Computed values

## tetragonal VFe (space group I4/mcm), double counting: fixed, bands: pbesol, kelvin: 600
PBEsol+DMFT at 600 K with a fixed double counting, paramagnetic results
paramagnet's gap by DMFT: 0.0 eV
mass enhancement by DMFT: 1.46
electronic heat capacity coefficient γ by DMFT, per formula unit: 10.6 mJ/(mol K²)
paramagnet's largest lasting local moment along one axis by DMFT: 0.73 μB
largest instantaneous local moment along one axis by DMFT: 1.91 μB

## rhombohedral Mn₆Co₃Sn₇ (space group R3̄m), double counting: fixed, kelvin: 600
r2SCAN+DMFT at 600 K with a fixed double counting, paramagnetic results
paramagnet's gap by DMFT: 0.0 eV
paramagnet's largest lasting local moment along one axis by DMFT: 2.89 μB
largest instantaneous local moment along one axis by DMFT: 3.23 μB

## tetragonal dimanganese arsenide (space group P4/nmm), double counting: fixed, bands: pbesol, kelvin: 600
PBEsol+DMFT at 600 K with a fixed double counting, paramagnetic results
paramagnet's gap by DMFT: 0.0 eV
lasting local moment by DMFT: 3.70 μB
largest instantaneous local moment along one axis by DMFT: 3.82 μB

## NiCu3 (space group Pm-3m)
PBEsol+DMFT at 600 K with a fixed double counting, paramagnetic results
paramagnet's gap by DMFT: 0.0 eV
mass enhancement by DMFT: 1.27
electronic heat capacity coefficient γ by DMFT, per formula unit: 5.6 mJ/(mol K²)
largest instantaneous local moment along one axis by DMFT: 0.95 μB
paramagnet's largest lasting local moment along one axis by DMFT: 0.14 μB
experimental value: Cu0.75Ni0.25 (alloy, Fm-3m): band gap 0 eV (metallic, no gap)